Simulation summary

At the B3LYP level, neutral $\mathrm{v_{Co}}$ in Co1 F6 Pt1 (space group P-31c, No. 163) (supercell of 48 atoms) shows a calculated widest gap in the density of states around E$_{F}$ of 1.875 eV, a calculated occupied-unoccupied gap of 0.527 eV, a total spin magnetic moment of the cell of 17 μ_B and a largest single-site spin moment (m$_{max}$) of 3.044 μ_B.

According to r²SCAN+D3(BJ), Sb2 Sn1 Te5 (space group P1, No. 1) (remark: doubtful) has a hole eff. mass (directional harmonic avg.) of 0.507 mₑ.

At the DFT-PBEsol level, PtAu (space group P4/nmm) shows a N(E) within ~0.2 eV of E$_{F}$ of 0.974 states/eV per atom and an average Fermi velocity of 3.841 10⁵ m/s.

According to MS-PBEl, CsScCdCl6 (space group P312) (remark: doubtful: it includes the strain energy of another functional's geometry) has an E$_{f}$ of -1.8 eV atom⁻¹.

According to hybrid DFT (HSE06), the Bi1 Mg2 Pd1(110) surface (space group P4/mmm, No. 123) (film thickness 9.3 Å) (remark: doubtful: it includes the strain energy of another functional's geometry) has a surface energy σ of 0.7 J/m².

At the r²SCAN+D3(BJ) level, a neutral Mo vacancy (next to 5 S and 1 Se) in NbMo3S7Se (space group Cm) (24-atom cell, from the pure elements) (remark: doubtful: the cell, or its vacuum, may be too small for this result) shows a formation energy E$_{f}$ of 6.2 eV.

According to SOGGA11, neutral $\mathrm{In_{Sn}}$ in Ag3 In4 Sn1 (space group P3m1, No. 156) (32-atom supercell, referenced to the pure elements) (remark: doubtful: it includes the strain energy of another functional's geometry) has a formation energy E$_{f}$ of 0.0 eV.

According to DFT (LDA), a neutral F vacancy in TlGaF6 (space group R-3) (32-atom cell) has a total spin magnetic moment of the cell of 0.926 μ_B and a largest single-site spin moment (m$_{max}$) of 0.444 μ_B.

At the r²SCAN+rVV10 level, $\mathrm{W_{Pt}}$ in PtSe$_{2}$ (platinum diselenide) (space group R-3m, No. 166) (1-in-8 replacement) shows a lattice parameter a of 3.699 Å, a c-axis lattice parameter of 33.44 Å, a ⟨d$_{NN}$⟩ (dopant site, 6-fold coordination) of 2.536 Å and an atomic volume change ΔΩ/Ω$_{0}$ of 0.185 %.

At the sX-LDA level, the ordered Sc$_{0.4}$In$_{0.4}$Ga$_{0.2}$N(010) surface (space group Immm, No. 71) (film thickness 4.6 Å) shows a calculated lowest direct bandgap of 1.623 eV.

At the r²SCAN+rVV10 level, the Al5 In1(110) surface (space group P4/mmm, No. 123) (film thickness 8.3 Å) shows a surface energy σ of 0.9 J/m².

According to DFT (r2SCAN), the Al3 As2 P1(100) surface (space group Cmc2$_{1}$, No. 36) (film thickness 11.9 Å) has an ionisation energy of 5.8 eV.